First-principles data

HfSn2 [Cmcm], +3% shear strain between [001] and [010] / WC / density of states within about 0.2 eV of the Fermi level: 0.383 states/eV per atom
FePt2Cd [P4/mmm] / PBEsol+SOC / density of states within about 0.2 eV of the Fermi level: 0.617 states/eV per atom / largest spin moment on one atom: 2.955 μB / largest orbital moment on one atom, in size: 0.063 μB
tetragonal Ag4FeY5 [P4/mmm, No. 123] / GGA-PBEsol / density of states within about 0.2 eV of the Fermi level: 0.975 states/eV per atom / spin polarisation near the Fermi level: -21.25 % / largest spin moment on one atom: 1.700 μB
hexagonal Co3SmB2 [P6/mmm, No. 191], uniaxial strain ε = -2.4% along [0001] / GGA-PBEsol / density of states within about 0.2 eV of the Fermi level: 1.908 states/eV per atom / spin polarisation near the Fermi level: 71.30 % / largest spin moment on one atom: 5.301 μB / energy relative to the unstrained cell: 1.892 meV/atom / uniaxial stress, positive in tension: -2.141 GPa
Sr2IrPtGa4 [Amm2] / HSE06 hybrid DFT / density of states within about 0.2 eV of the Fermi level: 0.317 states/eV per atom
tetragonal Pt4Fe2MoCu [P4/mmm, No. 123], +1.5% (001) biaxial strain, out-of-plane dimension fixed / TM / density of states within about 0.2 eV of the Fermi level: 0.613 states/eV per atom / spin polarisation near the Fermi level: -17.70 % / largest spin moment on one atom: 3.042 μB
hexagonal CuNb2 [P6_3/mmc, No. 194], at 5 gigapascals / WC / density of states within about 0.2 eV of the Fermi level: 0.896 states/eV per atom
NbMoS4 [P2/m] / r2SCAN+D3(BJ) / density of states within about 0.2 eV of the Fermi level: 0.551 states/eV per atom
Au4AgSn [Cmmm] / r2SCAN meta-GGA / density of states within about 0.2 eV of the Fermi level: 0.297 states/eV per atom
Gd2BiO2 [I4/mmm] / HSE06 hybrid DFT / density of states within about 0.2 eV of the Fermi level: 0.106 states/eV per atom / spin polarisation near the Fermi level: -1.57 % / largest spin moment on one atom: 6.932 μB
tetragonal Al5Pt2Ir3 [P4/mmm, No. 123], under biaxial strain of +2% in the (001) plane / r2SCAN meta-GGA / density of states within about 0.2 eV of the Fermi level: 0.267 states/eV per atom / mean in-plane stress, positive in tension: 2.100 GPa
Sr4Pd3Sn [Pmm2] / DFT-LDA / density of states within about 0.2 eV of the Fermi level: 0.560 states/eV per atom
B19 IrW [Pmma, No. 51], [001]–[100] shear strain: +3.38% / HISS / density of states within about 0.2 eV of the Fermi level: 0.466 states/eV per atom / mean Fermi velocity: 6.473 10⁵ m/s
tetragonal In3P2As [I4/mmm, No. 139] / AM05 / density of states within about 0.2 eV of the Fermi level: 0.516 states/eV per atom
trigonal In2Ag2MgSr [P-3m1, No. 164], under biaxial strain of -0.5% in the (0001) plane / TM / density of states within about 0.2 eV of the Fermi level: 0.426 states/eV per atom / mean in-plane stress, positive in tension: -0.732 GPa
tetragonal Ru2V3 [P4/mmm, No. 123], under biaxial strain of -1% in the (110) plane / r2SCAN meta-GGA / density of states within about 0.2 eV of the Fermi level: 1.019 states/eV per atom / mean in-plane stress, positive in tension: -4.345 GPa